formula & symmetry & case & theory & result \\
\hline
TiSi2 & Fddd & migration of the H interstitial, a shortest and c longest, highest-energy transition state for migration within the (001) plane, H with 2 Si and 1 Ti neighbors & r2SCAN meta-GGA & shortest H-Si interatomic distance 1.66 Å; shortest H-Ti interatomic distance 1.80 Å; separation of the hydrogen atom from the closest ideal H-neighboring silicon lattice site 1.43 Å; jump length λ of the hydrogen atom 1.31 Å \\
Mo3Si & Pm-3n & H at an interstitial site (H_{i}), another low-lying interstitial site, hydrogen adjacent to 1 silicon and 3 molybdenum atoms, 1.63 Å from the nearest silicon position in the perfect crystal & r2SCAN meta-GGA & shortest H-Si interatomic distance 1.78 Å; shortest H-Mo interatomic distance 1.79 Å \\